{"compound": "CC(O)CCHO* → CC(O)CCO* + H* on Ir(100)", "method": "r²SCAN+rVV10//rev-vdW-DF2", "remark": "not checked against measurements", "reaction energy (each species adsorbed separately) [eV]": 0.23}